NbRuCuAl (space group Pmmm), ε_biax = +1.6% in the (001) plane; MACE-MPA-0 (machine-learned potential) (remark: doubtful: it relaxed to a cell whose proportions differ from the given one's by over 8%); V/N 15 Å3/atom
ordered Ge0.5Si0.5O2 (space group C2), ε_biax = +0.75% in the (001) plane; LDA; calculated bandgap 3.8 eV
Sn4SiC3 (space group P3m1); PBEsol; volumetric mass density 6.482 g/cm^3; ⟨d_NN⟩ 2.220 Å; cell length a 3.084 Å; cell parameter along the c axis 16.76 Å; Sn-site bond distance averaged over the first neighbor shell 2.490 Å
GeBi2Te4 (space group R3m), -1.5% biaxial strain in the (0001) plane; GFN1-xTB (tight binding); total energy per atom referenced to zero strain 2.293 meV atom⁻¹; half-trace of the in-plane stress tensor (compression negative) -0.864 GPa
ordered SrZr0.25Ti0.75O3 (space group Pmmm), ε_biax = +1% in the (010) plane, all other strains zero; PBE; calculated bandgap 2.0 eV
α-NiS (space group P63/mmc), +2% uniaxial strain along [1-100]; PBEsol; lowest optical phonon frequency at Γ (imaginary shown as negative) 72.48 1/cm
ordered Sn0.1Si0.4Ge0.5 (space group I-4m2), -0.5% strain applied along the [110] axis; GFN1-xTB (tight binding); total energy per atom referenced to zero strain 0.132 meV atom⁻¹; uniaxial normal stress (compression negative) -0.351 GPa
A15 trimolybdenum silicide, +4.5% [110]/[001] shear strain; PBEsol; total energy per atom referenced to zero strain 10.93 meV atom⁻¹; τ_shear 5.387 GPa
ZrCoAs (space group P42/mmc); SevenNet-0 (machine-learned potential); V/N 17 Å3/atom
Na2GaBC2 (space group P-6m2); PBEsol; volumetric mass density 3.348 g/cm^3; ⟨d_NN⟩ 2.124 Å; cell length a 3.166 Å; cell parameter along the c axis 8.603 Å; average distance from the Na site to its 12 nearest neighbors 2.824 Å
lithium bismuthate (LiBiO3) (space group R-3c), ε_biax = +1% in the (0001) plane; PBE; total energy per atom referenced to zero strain 1.288 meV atom⁻¹; half-trace of the in-plane stress tensor (compression negative) 1.857 GPa
MnMo (space group Pm-3m); LDA; DOS within ~0.2 eV of E_F 1.466 states/eV per atom; average electron speed at the Fermi level 3.388 10⁵ m/s; modulus of rigidity (Hill average) 68.69 GPa; E_Hill 191.6 GPa; elastic tensor component C11 365.4 GPa; elastic tensor component C12 272.4 GPa